Simulation summary

Q: What does B2GP-PLYP-D3(BJ)//ωB97X-D3(BJ) give for the gas-phase dissociative ionization e⁻ + NEt2 → CH3CH2NCH2⁺ + CH3 + 2 e⁻ (parent molecule: diethylaminyl radical) (remark: not checked against measurements)?
A: The thermodynamic threshold energy at 0 K is 9.78 eV.